First-principles data

formula	symmetry	system	theory	result
Cu2GeTeSe2	Imm2	-	r²SCAN+rVV10	elastic shear modulus 29 GPa; tensile modulus 76 GPa
KMo3Se3	P63/m	(31-40) face	r2SCAN	work function Φ 3.4 eV